[MS-PBEl] LiZnNO4 [I-4, no. 82] (remark: doubtful): hole conductivity effective mass (directional harmonic mean) = 3.597 m_e
[PBEsol] Ga4InAl2N7 [R3m] (remark: doubtful): hole conductivity effective mass (directional harmonic mean) = 0.818 m_e
[LDA] Li2TiF6 [Fm-3m, no. 225] (remark: doubtful): hole conductivity effective mass (directional harmonic mean) = 2.853 m_e
[r2SCAN+D4] RbMg4Sb3 [P4/mmm, no. 123]: hole conductivity effective mass (directional harmonic mean) = 0.558 m_e
[r2SCAN] Ba3Mg3Sb2AsH3 [R3, no. 146]: hole conductivity effective mass (directional harmonic mean) = 0.619 m_e
[TPSS] CaSnTeO6 [P312, no. 149]: hole conductivity effective mass (directional harmonic mean) = 3.673 m_e
[WC] ZnAlSbTe [R3m, no. 160]: hole conductivity effective mass (directional harmonic mean) = 0.177 m_e
[LDA] BaPdO3 [P63mc, no. 186] (remark: doubtful): hole conductivity effective mass (directional harmonic mean) = 3.094 m_e
[PBEsol] Ag2SiS3 [Cmc21, no. 36]: hole conductivity effective mass (directional harmonic mean) = 0.747 m_e, Voigt–Reuss–Hill shear modulus = 17.54 GPa, Young's modulus (Voigt–Reuss–Hill average) = 48.25 GPa, Hill-averaged Poisson ratio = 0.375, v_L (polycrystal) = 4.377 km/s
[PBEsol] ordered Ba0.5Sr0.5SO4 [R-3, no. 148]: hole conductivity effective mass (directional harmonic mean) = 2.287 m_e, Voigt–Reuss–Hill shear modulus = 22.12 GPa, Young's modulus (Voigt–Reuss–Hill average) = 57.55 GPa, C11 = 81.25 GPa, C12 = 39.41 GPa
[r2SCAN] Tl3SeCl [C2/m, no. 12]: hole conductivity effective mass (directional harmonic mean) = 0.426 m_e
[optPBE-vdW] In3GaAl2N6 [P3m1, no. 156]: hole conductivity effective mass (directional harmonic mean) = 0.342 m_e, Voigt–Reuss–Hill shear modulus = 71.32 GPa, Young's modulus (Voigt–Reuss–Hill average) = 183.7 GPa, C11 = 241.3 GPa, C12 = 95.22 GPa
[PBEsol] GeHfO3 [R3m]: hole conductivity effective mass (directional harmonic mean) = 1.359 m_e, Voigt–Reuss–Hill shear modulus = 48.85 GPa, Young's modulus (Voigt–Reuss–Hill average) = 130.1 GPa, C11 = 253.6 GPa, C12 = 142.4 GPa
[r2SCAN] ordered Cd0.2Hg0.2Zn0.6Te [R3m, no. 160]: hole conductivity effective mass (directional harmonic mean) = 0.212 m_e
[r2SCAN+D3(BJ)] SrIn2SnO6 [R-3] (remark: doubtful): hole conductivity effective mass (directional harmonic mean) = 2.429 m_e
[r2SCAN+SOC] Lu2Cu2S2TeSe [Cm]: hole conductivity effective mass (directional harmonic mean) = 0.323 m_e